Simulation summary

formula, symmetry, case, functional, remark, result, observed
BaZrV₂O₈, P3̄m1, -, GGA-PBEsol, doubtful, orientationally averaged effective hole mass (harmonic average) 2.089 m0, -
Lu2Cu2SrPbS6, Amm2, -, HSE, doubtful, conduction-band effective mass 0.60 m0, -
antiperovskite Li₃SeH, -, -0.5% (111) biaxial strain, PET-OMat-S+D3(BJ) (machine-learned potential), -, E(ε) − E(0) 0.202 meV/atom; average in-plane stress (tensile positive) -0.598 GPa, -
WMnFeZn, F-43m, -, GGA-PBEsol, -, theoretical bandgap 0.00 eV, -
Sr₄Ga₆O₁₂S, I4̄3m, -, SevenNet-l3i5+D3(BJ) (machine-learned potential), -, E_f -2.25 eV/atom, -
V₇Pt, I4/mmm, -, MACE-MPA-0 (machine-learned potential), -, elastic stiffness constant C44 58.25 GPa; polycrystalline Poisson's ratio ν (Hill average) 0.366; v_L (polycrystal) 5.917 km s⁻¹; transverse sound velocity v_t of the polycrystalline aggregate 2.721 km s⁻¹; θ_D from elastic constants 382.8 K, -
Mg4Zn3O7, R-3m, "-3% biaxial strain in the (0001) plane, other dimensions held", GGA-PBEsol, -, conduction-band effective mass 0.35 m0, -
Nb2O5, P-1, at 8 GPa, AK13, doubtful, conduction-band effective mass 1.13 m0, "Nb2O5 (α): electron mass = 4 m_e (oxygen-deficient, n-type, Seebeck effect)"
Ag₂Se₃, Immm, -, rev-vdW-DF2, doubtful: it includes the strain energy of another functional's geometry, E_f 0.10 eV/atom, -
ZrSiSe₄, I4₁/amd, -, SevenNet-0 (machine-learned potential), without LO-TO splitting, ω_max(Γ) 455 cm-1, -
Ag₂B₂S₂TeSe, C2, -, MACE-MPA-0 (machine-learned potential), doubtful: it relaxed to a cell whose proportions differ from the given one's by over 8%, K_0 56 GPa, -
Ga₆P₄SbAs, C222, at the lattice parameters of In₆P₄SbAs, GGA-PBEsol, -, theoretical bandgap 0.00 eV, -
In₆GaAs₇, R3, at the lattice parameters of In₆GaP₇, GW (G0W0@r2SCAN), -, theoretical minimum direct band gap 1.089 eV, -
SiGeO₄, I4̄, -, r²SCAN, -, onset of the high-absorption region (α ≥ 10/μm) 6.594 eV; reflectance at 589 nm 4.754 %; n(589 nm) 1.558; Im(ñ) at 589 nm 0.000; n(193 nm) 1.913, -
Ca2VInAl2S8, P-42m, -, MS0, -, highest spin magnetic moment among all atomic sites 1.882 μB, -
PuIn₃, Pm3̄m, -, r²SCAN, not the ground state, density of states within about 0.2 eV of the Fermi energy 1.230 states/eV per atom; Fermi velocity averaged over the Fermi surface 3.161 10⁵ m/s; spin polarization near the Fermi level 57.98 %; highest spin magnetic moment among all atomic sites 5.226 μB, -